With HSE06-D3(BJ)//r²SCAN+rVV10, we obtain for the etch step (*O)3Si(OSi(CH3)3) + H2O(g) → (*O)2Si(OH)(OSi(CH3)3) + *OH (H2O breaking the Si-O back bond) on amorphous SiO₂ carrying 2.1 O-bound trimethylsilyl groups and 2.1 OH on each square nanometer (Si site with initial Si-O bond lengths of 1.59, 1.61, 1.65 and 1.65 Å, cleavage of the 1.65 Å bond, 1.45 nm² surface cell) (remark: r2SCAN+rVV10 missed its lab check on barriers; one patch of a glass that a learned potential made; one site of one small amorphous model) an E_a (from the adsorbed state) of 1.23 eV, a transition state energy E_TS referenced to the free reactants of 0.90 eV and an energy barrier for the reverse reaction of 1.93 eV.